Computed values

We ran r2SCAN+rVV10 on trigonal Mg2In2SeS4 (space group P-3m1) and found that its bulk elastic modulus is 43 GPa.

When tetragonal BiCu3Se4 (space group I-42m) is calculated with r2SCAN meta-GGA, the bulk elastic modulus is 64 GPa.

We ran r2SCAN+rVV10 on hexagonal Sc6In2N5 (space group P6_3/mmc) and found that its bulk elastic modulus is 148 GPa.

When cubic Ho3Ni6Al2 (space group Im-3m) is calculated with r2SCAN meta-GGA, the bulk elastic modulus is 112 GPa.

When tetragonal Ru2ZrGa (space group P4/mmm) is calculated with r2SCAN meta-GGA, the bulk elastic modulus is 206 GPa.

We ran r2SCAN meta-GGA on tetragonal FeNi2Rh (space group P4/mmm) and found that its bulk elastic modulus is 218 GPa.

When cubic Ni20InSn2B6 (space group Fm-3m) is calculated with r2SCAN meta-GGA, the bulk elastic modulus is 230 GPa.

We ran r2SCAN meta-GGA on cubic Cs8Ta5V3N16 (space group P-43m) and found that its bulk elastic modulus is 94 GPa.

When Fe3Al2CO2 (space group P-3m1) is calculated with r2SCAN meta-GGA, the bulk elastic modulus is 171 GPa.

We ran r2SCAN+rVV10 on trigonal LaInAs2 (space group P3m1) and found that its bulk elastic modulus is 58 GPa.

We ran r2SCAN+rVV10 on Cs3Ga2BTe2S4 (space group P-1) and found that its bulk elastic modulus is 16 GPa.

We ran r2SCAN meta-GGA on orthorhombic U2Zr7C5N4 (space group Immm) and found that its bulk elastic modulus is 228 GPa.

When trigonal Ta4Pt2C3 (space group P-3m1) is calculated with r2SCAN meta-GGA, the bulk elastic modulus is 269 GPa.

We ran r2SCAN+rVV10 on tetragonal KNaAl2Te2S2 (space group P42_12) and found that its bulk elastic modulus is 27 GPa.

We ran r2SCAN meta-GGA on tetragonal BaRh4Si3 (space group P4/mmm) and found that its bulk elastic modulus is 94 GPa.

When SrWO4 (space group P21/c) is calculated with r2SCAN meta-GGA, the bulk elastic modulus is 54 GPa. In the lab, SrWO4 (I41/a) shows a bulk modulus of 64 GPa.

When Mg13Mn14O42 (space group R-3) is calculated with r2SCAN+U, the bulk elastic modulus is 163 GPa.

When monoclinic TiW2O5(PO4)2 (space group P2_1) is calculated with r2SCAN+U, the bulk elastic modulus is 63 GPa.

We ran r2SCAN+U on Nd3Cu2Hf(PO4)(SO4)3(TeO3)4 (space group P1) and found that its bulk elastic modulus is 52 GPa.

When Y7Co6Al5 (space group Pmc21) is calculated with r2SCAN meta-GGA, the bulk elastic modulus is 72 GPa.

We ran r2SCAN meta-GGA on RbBa2HfTaO7 (space group P4/mmm) and found that its bulk elastic modulus is 107 GPa.

When tetragonal Pd4Al (space group I4/m) is calculated with r2SCAN meta-GGA, the bulk elastic modulus is 183 GPa.

When rhombohedral Ni3CuGa3Al (space group R3) is calculated with r2SCAN meta-GGA, the bulk elastic modulus is 157 GPa.

When monoclinic Sc6AsS3 (space group P2_1/m) is calculated with r2SCAN meta-GGA, the bulk elastic modulus is 88 GPa.